DFT results

HfBa2STe2Se (Immm, #71) | DFT-PBEsol | atomic volume 31.3 Å³ per atom
Cd2NF (I4_1/amd, #141) | SevenNet-l3i5 (machine-learned potential) | atomic volume 15.6 Å³ per atom
intermetallic CoPd5 (Cmmm, #65), external pressure of 2.5 GPa | PET-OMat-S (machine-learned potential) | atomic volume 14.5 Å³ per atom
intermetallic WCuAl (Imma, #74) | DFT-PBEsol | atomic volume 13.2 Å³ per atom